| compound | symmetry | case | functional | remark | result |
|---|---|---|---|---|---|
| second transition state in the aqueous cleavage of the Si-H bond of SiH(OH)2-H by HF2⁻ | - | 3 further explicit waters, etchant at 1 mol/L, associative path; at this point: Si-H breaks and H transfer | B3LYP-D4/C-PCM | - | silicon–hydrogen separation along the bond to the leaving group 1.818 Å; imaginary frequency magnitude 497 cm^-1 |
| CH₃CH₂I on the (110) surface of molybdenum precovered with 10.7 CO species per nm² | - | 1.12 nm² cell | optB88-vdW//rev-vdW-DF2 | the same calculation in rev-vdW-DF2 missed its lab check on clean surfaces | chemisorption or physisorption energy (negative if bound) -0.35 eV; change in E_ads with respect to the pristine surface (positive = less strongly bound) 1.06 eV |
| ScAl7N8 | Cm | Ca on Sc's site, an ordered alloy | r2SCAN meta-GGA | - | calcium Bader net charge at a total defect charge of -1 1.40 e |
| amorphous HfO₂/amorphous InGa₃Zn₂O₈ heterostructure | - | In atom (bonded to 6 O at 2.12 to 2.23 Å; 1.2 Å from the defect's centre; 2.2 Å into the amorphous InGa3Zn2O8 from the interface) at a Ga vacancy with added 3 H (charge +3; spin moment 1 μB; 2.4 Å into the amorphous InGa3Zn2O8 from the interface) in a stack | HSE06 ΔSCF | atoms' shifts narrowly missed their lab check; one small model of the interface; the mean of any spin-split line; includes a wider rearrangement of the stack; an unsure alignment; atoms move off their sites | In 3d BE shift (reference: mean peak position inside the amorphous InGa₃Zn₂O₈, defect absent) 0.86 eV |